moissanite-6H (SiC), started as P63mc (form 2)
functional: GFN1-xTB (tight binding)
structural energy difference relative to the R3m form: -2.81 meV atom⁻¹